Calculated properties

Task: estimate the DFT-PBEsol result for a nanosheet of Sn<sub>2</sub>VS<sub>6</sub> (biaxially strained in plane by +2%) (remark: doubtful).
Answer: density of states within about 0.2 eV of the Fermi level 0.396 states/eV per atom

Q: What does DFT (r2SCAN) give for Fe<sub>4</sub>NiMgO<sub>8</sub> (R3m) (remark: not the ground state)?
A: The volume is 10.7 Å³/atom.